DFT results

PET-OMat-S (machine-learned potential) gives Ge2Si3C2 in R3m an atomic volume of 15.2 A^3/atom.

DFT-PBEsol gives Mo2TiN in P63/mmc a N(E) within ~0.2 eV of E_F of 0.678 states/eV per atom.